Q: What does r2SCAN on r2SCAN+rVV10 geometries give for a surface Hf atom (bonded to 6 O, and to S of the adsorbate; 1.3 Å below the adsorbate-free surface's top heavy atom) beside reacted H2S (split into SH (on Hf) and H (on O)) on bare, unpassivated (1̄11) surface of the monoclinic polymorph of HfO₂ (adsorption density 0.76 nm⁻²) (remark: other products may be lower)?
A: The net Bader charge of the hafnium atom in the ground state is 2.58 e and the Bader charge of Hf with the core hole (hole charge included) is 2.67 e.